Y2PdNiBi2 [R3m, rhombohedral], cobalt-on-nickel substitution (Co(Ni)), 1 in every 4 substituted | r2SCAN meta-GGA | ΔE_sub 1.06 eV
CsCl-type IrGa [Pm-3m], Si substituting for Ga, 1 in 16 | PET-OMat-S (machine-learned potential) | ΔE_sub 0.13 eV
TaNbC [P3m1, trigonal], chromium-on-niobium substitution (Cr(Nb)), 1 in every 9 substituted | DFT (PBEsol) | ΔE_sub 1.26 eV
RuCuAl4 [I422, tetragonal], nickel-on-copper substitution (Ni(Cu)), 1 in every 4 substituted | DFT (PBEsol) | ΔE_sub -0.80 eV
PtNiSi2 [Pmc21, orthorhombic], palladium-on-nickel substitution (Pd(Ni)), 1 in every 8 substituted | r2SCAN meta-GGA (remark: doubtful: it includes the strain energy of another functional's geometry) | ΔE_sub 0.09 eV
CuBrI [P-4m2], S substituting for Br, 1 in 8 | PBE+D3(BJ) | ΔE_sub 1.31 eV
Ge2BiSb3Te8 [P1, triclinic], lithium-on-germanium substitution (Li(Ge)) (site 2 of 2), 1 in every 4 substituted | DFT (PBE) | ΔE_sub -1.21 eV
WMoSe3Te [P3m1, trigonal], bismuth-on-tungsten substitution (Bi(W)), 1 in every 4 substituted | rev-vdW-DF2 | ΔE_sub 3.94 eV